DFT (PBE) gives Ga3 Sn1 in Cm, monoclinic a lattice constant a of 7.746 Å, a lattice constant b of 5.226 Å, a lattice constant c of 4.575 Å, a density of 5.881 g/cm³, a mean distance to the nearest neighbour of 2.602 Å and a β of the conventional cell of 91.07 °.